Computed values

Task: estimate the GFN1-xTB (tight binding) result for Cu8Ru in I4/mmm.
Answer: elastic stiffness constant C<sub>44</sub> 36.51 GPa, Poisson's ratio (Hill) 0.380, longitudinal sound speed in the polycrystalline material 3.616 km/s, transverse wave speed c<sub>T</sub> in a polycrystalline solid 1.589 km/s and Debye temperature from elastic wave velocities 221.8 K